First-principles data

Crystal & Symmetry & Functional & Result \\
\hline
monoclinic MnPaS$_2$Te & P2$_1$/m & DFT-r2SCAN & electron density of states mass 12 m_e; effective density of conduction states at 300 K 1.1e+21 per cm³; distance to the next conduction band of its spin 0.00 eV; hole mass 2.9 m_e; hole density of states mass 2.8 m_e; effective density of valence states at 300 K 1.2e+20 per cm³ \\
tetragonal Rb$_2$TcCl$_6$ (rubidium hexachlorotechnetate(IV)) & I4/mmm & r2SCAN+rVV10 & electron density of states mass 3.3 m_e; effective density of conduction states at 300 K 1.5e+20 per cm³; distance to the next conduction band of its spin 0.11 eV; hole mass 2.5 m_e; hole density of states mass 3.6 m_e; effective density of valence states at 300 K 1.7e+20 per cm³ \\
tetragonal Cl$_6$CrK$_2$Mn & I4/m & r2SCAN+U+rVV10 & electron density of states mass 3.4 m_e; effective density of conduction states at 300 K 1.5e+20 per cm³; distance to the next conduction band of its spin 1.66 eV; hole mass 2.8 m_e; hole density of states mass 3.5 m_e; effective density of valence states at 300 K 1.7e+20 per cm³ \\
monoclinic Ba$_2$O$_4$V & P2$_1$/c & r2SCAN+U & electron density of states mass 5.9 m_e; effective density of conduction states at 300 K 3.6e+20 per cm³; distance to the next conduction band of its spin 0.00 eV; distance to the conduction bottom of the other spin 0.59 eV; hole mass 20 m_e; hole density of states mass 13 m_e \\